Calculated properties

La2Co [R-3m], on the lattice of La2Rh / DFT-PBEsol / avg. NN distance r_NN: 2.799 Å / average distance from the Co site to its 6 nearest neighbors: 2.799 Å
orthorhombic BaTiP2 [Cmcm], at the lattice parameters of BaTiAs2 / DFT (r2SCAN) / avg. NN distance r_NN: 2.619 Å / d_avg (P site to first-shell neighbours): 2.499 Å
β-USi2 [P6/mmm], under biaxial strain of +3% in the (10-10) plane, other dimensions fixed / DFT-PBEsol / avg. NN distance r_NN: 2.555 Å / minimum first-shell distance around U: 3.004 Å / longest U–neighbour distance in the first coordination sphere: 3.056 Å
rhombohedral PtNi2Te3Se3 [R3], at the lattice parameters of PtPd2Te3Se3 / r2SCAN+rVV10 / avg. NN distance r_NN: 2.538 Å / average distance from the Ni site to its 6 nearest neighbors: 2.540 Å
rhombohedral CaSiF6 [R-3], +2% axial strain along [0001] at fixed cross-section / hybrid DFT (HSE06) / avg. NN distance r_NN: 1.765 Å / minimum first-shell distance around F: 1.693 Å / longest F–neighbour distance in the first coordination sphere: 1.693 Å
orthorhombic Mn3Co2PtIr2 [Fmm2], at the lattice parameters of Mn3Co2PtNi2 / DFT-PBEsol / avg. NN distance r_NN: 2.473 Å / average distance from the Ir site to its 12 nearest neighbors: 2.531 Å
tetragonal NpAsS [P4/nmm], under biaxial strain of +1.5% in the (001) plane, other dimensions fixed / DFT-PBEsol / avg. NN distance r_NN: 2.733 Å / minimum first-shell distance around S: 2.736 Å / longest S–neighbour distance in the first coordination sphere: 2.775 Å
monoclinic Nb2V6SiGe3 [C2], at the lattice parameters of Hf2V6SiGe3 / DFT-PBEsol / avg. NN distance r_NN: 2.530 Å / average distance from the Nb site to its 15 nearest neighbors: 2.948 Å